Computed values

Co3ZrGe2Si2 (#6) / DFT (r2SCAN) / energy of formation: -0.2 eV per atom